Calculated properties

Within r²SCAN, an isolated Si impurity in ScNiSn (P6̄2m, #189) (remark: it replaces Sn) is found to have a ΔH_soln (at solute saturation) of 0.58 eV and a volume change of the host lattice of -8.9 Å³ per solute atom. Within r²SCAN, a dilute Hf solute in tetragonal Mo5Si3 (I4/mcm) (remark: it replaces Mo) is found to have a ΔH_soln (at solute saturation) of 0.38 eV and a volume change of the host lattice of 5.2 Å³ per solute atom. Within r²SCAN, an isolated Ba impurity in MnGa₄ (Im3̄m, #229) (remark: it replaces Mn) is found to have a ΔH_soln (at solute saturation) of 4.09 eV and a volume change of the host lattice of 34.2 Å³ per solute atom. Within r2SCAN+rVV10, an isolated Al impurity in InBi (P4/nmm, #129) (remark: it replaces In) is found to have a ΔH_soln (at solute saturation) of 0.36 eV and a volume change of the host lattice of -2.9 Å³ per solute atom. Within r²SCAN, an isolated Mn impurity in ScAg₂Al (Fm3̄m, #225) (remark: it replaces Ag) is found to have a ΔH_soln (at solute saturation) of 0.54 eV, a volume change of the host lattice of -1.3 Å³ per solute atom and an impurity moment μ_imp of 4.0 Bohr magnetons. Within r²SCAN, an isolated Sr impurity in Ti₃NbN₄ (Pm3̄m, #221) (remark: it replaces Ti) is found to have a ΔH_soln (at solute saturation) of 2.81 eV and a volume change of the host lattice of 11.8 Å³ per solute atom. Dilute substitutional vanadium on the Ta site in AlB2-type TaB₂ was studied in r²SCAN, where its ΔH_soln (at solute saturation) equals -0.20 eV, its volume change of the host lattice equals -2.6 Å³ per solute atom and its impurity moment μ_imp equals 1.2 Bohr magnetons. An isolated Si impurity in alpha-Nb₂C (Pnma, #62) was studied in r²SCAN (remark: it replaces C), where its ΔH_soln (at solute saturation) equals 3.20 eV and its volume change of the host lattice equals 11.4 Å³ per solute atom. An isolated Sc impurity in ErMnNi₄ (F4̄3m, #216) was studied in r²SCAN (remark: it replaces Er; 4f moments left out), where its ΔH_soln (at solute saturation) equals -0.02 eV, its volume change of the host lattice equals -3.9 Å³ per solute atom and its impurity moment μ_imp equals -0.1 Bohr magnetons. Within r²SCAN, an isolated Ag impurity in NbAs (I4₁md, #109) (remark: it replaces Nb) is found to have a ΔH_soln (at solute saturation) of 2.40 eV and a volume change of the host lattice of 5.7 Å³ per solute atom. An isolated Ta impurity in Rh₄Si₅ (P2₁/m, #11) was studied in r²SCAN (remark: it replaces Rh), where its ΔH_soln (at solute saturation) equals 1.33 eV and its volume change of the host lattice equals 5.5 Å³ per solute atom. Within r²SCAN, an isolated Al impurity in Cu₂HgSnS₄ (I4̄2m, #121) (remark: it replaces Sn) is found to have a ΔH_soln (at solute saturation) of 0.28 eV and a volume change of the host lattice of -12.4 Å³ per solute atom. Within r²SCAN, an isolated In impurity in NbN (Fm3̄m, #225) (remark: it replaces Nb) is found to have a ΔH_soln (at solute saturation) of 2.09 eV and a volume change of the host lattice of 8.5 Å³ per solute atom. An isolated Cu impurity in LaNi₂Al₃ (Cmcm, #63) was studied in r²SCAN (remark: it replaces Ni), where its ΔH_soln (at solute saturation) equals 0.13 eV and its volume change of the host lattice equals 2.5 Å³ per solute atom. An isolated Si impurity in Nb₃Se₄ (P6₃/m, #176) was studied in r²SCAN (remark: it replaces Se), where its ΔH_soln (at solute saturation) equals 1.40 eV and its volume change of the host lattice equals -3.1 Å³ per solute atom. Within r2SCAN+rVV10, an isolated Cu impurity in beta-HgS (F4̄3m, #216) (remark: it replaces Hg) is found to have a ΔH_soln (at solute saturation) of 0.47 eV and a volume change of the host lattice of -21.9 Å³ per solute atom. An isolated Mo impurity in D023-ZrGa₃ was studied in r²SCAN (remark: it replaces Zr), where its ΔH_soln (at solute saturation) equals 1.05 eV and its volume change of the host lattice equals -8.7 Å³ per solute atom. Within r²SCAN, an isolated Ge impurity in CaIrO₃ (Cmcm, #63) (remark: it replaces Ir) is found to have a ΔH_soln (at solute saturation) of 0.79 eV and a volume change of the host lattice of -3.9 Å³ per solute atom. An isolated Ga impurity in SrNiGe₃ (I4mm, #107) was studied in r²SCAN (remark: it replaces Ge), where its ΔH_soln (at solute saturation) equals 0.18 eV and its volume change of the host lattice equals 0.2 Å³ per solute atom. An isolated Hf impurity in ZrMn₆Ge₆ (P6/mmm, #191) was studied in r²SCAN (remark: it replaces Zr), where its ΔH_soln (at solute saturation) equals 0.04 eV and its volume change of the host lattice equals -1.2 Å³ per solute atom. An isolated Cu impurity in Co₂B (I4/mcm, #140) was studied in r²SCAN (remark: it replaces Co), where its ΔH_soln (at solute saturation) equals 0.74 eV and its volume change of the host lattice equals 0.8 Å³ per solute atom. Within r²SCAN, an isolated Ni impurity in L21 Rh₂CuSn (remark: it replaces Cu) is found to have a ΔH_soln (at solute saturation) of 0.01 eV, a volume change of the host lattice of 0.0 Å³ per solute atom and an impurity moment μ_imp of 1.1 Bohr magnetons. Within r²SCAN, dilute substitutional F on the N site in WC-type MoN is found to have a ΔH_soln (at solute saturation) of 2.91 eV and a volume change of the host lattice of 5.2 Å³ per solute atom. A dilute Bi solute in B2 NiAl (Pm-3m) was studied in r²SCAN (remark: it replaces Al), where its ΔH_soln (at solute saturation) equals 2.62 eV and its volume change of the host lattice equals 12.7 Å³ per solute atom. Dilute substitutional Sr on the Ta site in anti-CdI2-type Ta₂C was studied in r²SCAN, where its ΔH_soln (at solute saturation) equals 5.17 eV and its volume change of the host lattice equals 9.7 Å³ per solute atom. Dilute substitutional O on the C site in rock-salt TaC (Fm3̄m, #225) was studied in r²SCAN, where its ΔH_soln (at solute saturation) equals 0.99 eV and its volume change of the host lattice equals 1.1 Å³ per solute atom. An isolated V impurity in Zr₅Si₄ (P4₁2₁2, #92) was studied in r²SCAN (remark: it replaces Zr), where its ΔH_soln (at solute saturation) equals 0.41 eV and its volume change of the host lattice equals -10.2 Å³ per solute atom. An isolated Ga impurity in MnB₄ (Pnnm, #58) was studied in r²SCAN (remark: it replaces B), where its ΔH_soln (at solute saturation) equals 3.01 eV and its volume change of the host lattice equals 9.8 Å³ per solute atom. A dilute La solute on Cr's site in Cr6CN2 (P-31m) was studied in r²SCAN, where its ΔH_soln (at solute saturation) equals 4.33 eV and its volume change of the host lattice equals 21.8 Å³ per solute atom. Within r²SCAN, an isolated S impurity in V₃B₂ (P4/mbm, #127) (remark: it replaces B) is found to have a ΔH_soln (at solute saturation) of 1.09 eV and a volume change of the host lattice of 5.3 Å³ per solute atom. A dilute Mn solute in purple plague (AuAl2) (Fm-3m) was studied in r²SCAN (remark: it replaces Al), where its ΔH_soln (at solute saturation) equals 0.41 eV, its volume change of the host lattice equals 2.2 Å³ per solute atom and its impurity moment μ_imp equals 4.1 Bohr magnetons. Within r²SCAN, dilute substitutional O on the B site in WFeB (Pnma, #62) is found to have a ΔH_soln (at solute saturation) of 4.21 eV and a volume change of the host lattice of 3.8 Å³ per solute atom.